Task: estimate the r2SCAN + spin-orbit coupling result for n-type carriers in monoclinic BaPt2S4 [P21/m, #11].
Answer: highest power factor over relaxation time (300 K) 7.0 ×10¹⁰ W/(m K² s), highest power factor over relaxation time (600 K) 16 ×10¹⁰ W/(m K² s) and highest power factor over relaxation time (900 K) 24 ×10¹⁰ W/(m K² s)

Task: estimate the r2SCAN + spin-orbit coupling result for electrons in Sc2SiS [R-3m] (remark: The undoped crystal's own electrons and holes change the coefficient by 10 μV/K or more up to 10²¹ per cm³ at 300 K, up to 10²¹ at 600 K and up to 10²¹ at 900 K, and the second set's often at heavier doping and lower temperature too. Those values hang on the overlap, and on giving electrons and holes the same relaxation time. r2SCAN can close a real gap. HSE06 gives these bands no gap).
Answer: Seebeck coefficient at 300 K (doping 1e+18 per cm³) -5 μV/K, Seebeck coefficient at 300 K (doping 1e+19 per cm³) -5 μV/K, Seebeck coefficient at 300 K (doping 1e+20 per cm³) -5 μV/K and Seebeck coefficient at 300 K (doping 1e+21 per cm³) -7 μV/K